Simulation summary

| formula | space group | case | functional | workfunction [eV] |
|---|---|---|---|---|
| V5Al4 | I4/mmm | (110) surface, 6.1 Å film | DFT-r2SCAN | 4.6 |
| PtCo | - | (001) thin film, approximately 7 Å thick, with Ni on the outermost Pt sites | DFT-PBEsol | 4.9 |
| Pt₈Ge | No. 139 | (100) face, thickness t = 8.3 Å | r²SCAN+SOC | 5.1 |
| PtFeSc₂ | - | (110) thin film, approximately 11 Å thick, with Ru on the outermost Fe sites | DFT-HSE06 | 4.0 |
| Ge4SSe3 | - | B substituting for Ge (site 3 of 4) in a sheet, 1 in 16 | DFT-PBEsol | 3.7 |
| Zn₃Zr₂ | No. 127 | (100) face, thickness t = 9.7 Å | DFT-r2SCAN | 3.4 |
| Zn₂Au₄YMg | No. 166 | (11-20) face, thickness t = 6.7 Å | BEEF-vdW | 4.3 |
| Sc4ZrCu5 | P4/mmm | (101) surface, 12.6 Å film | DFT-HSE06 | 3.5 |